HSE06 run on lanthanum nickel silicide La₂Ni₃Si₂ in #12 finished: calculated band gap E_g = 0.00 eV
r²SCAN+rVV10 run on MgRuIn2 in Cmcm, (010) surface, 10.5 Å film finished: calculated band gap E_g = 0.00 eV
r²SCAN-L run on cesium rubidium calcium arsenide CsRbCa₂As₂ in #99 finished: calculated band gap E_g = 1.59 eV
HSE06 run on YAu₂ intermetallic in #139, (001) surface, film 4.5 angstroms in thickness finished: calculated band gap E_g = 0.00 eV
PBEsol run on CaAl2Te4 in I422, (100) surface, 16.0 Å film finished: calculated band gap E_g = 1.52 eV
HSE06 run on ZrIn₂Al intermetallic in #139, (100) surface, film 4.1 angstroms in thickness finished: calculated band gap E_g = 0.00 eV
HSE12 run on CrSCl in #59, freestanding sheet, thickness 1 layer finished: calculated band gap E_g = 2.50 eV
r²SCAN run on Pd₈AuSn₂ intermetallic in #71, (001) surface, film 17.9 angstroms in thickness finished: calculated band gap E_g = 0.00 eV
HSE06 run on magnesium telluride MgTe in #136, (100) surface, film 3.9 angstroms in thickness finished: calculated band gap E_g = 3.58 eV; vs lab value: bulk MgTe (zincblende, F-43m): band gap = 3.4 eV (direct, low temperature)
HISS run on MoCoGa intermetallic in #216, (110) surface, film 5.9 angstroms in thickness finished: calculated band gap E_g = 0.00 eV
LDA run on Cs2Se in Fdd2, (010) surface, 9.6 Å film finished: calculated band gap E_g = 1.57 eV
vdW-DF run on RhCu₄Al₅ intermetallic in #83, (101) surface, film 10.9 angstroms in thickness finished: calculated band gap E_g = 0.00 eV
PBEsol run on NaTmS2O8 in P21/m, (010) surface, 10.3 Å film (remark: doubtful: the gap is so narrow that the bands may be crossed or inverted) finished: calculated band gap E_g = 0.11 eV
AM05 run on WNi₂ intermetallic in #191, (10-10) surface, film 7.0 angstroms in thickness finished: calculated band gap E_g = 0.00 eV
HSE12 run on W₂Mo₈Cr intermetallic in #12 finished: calculated band gap E_g = 0.00 eV
WC run on Ge2SnSiO8 in Imm2 finished: calculated band gap E_g = 1.18 eV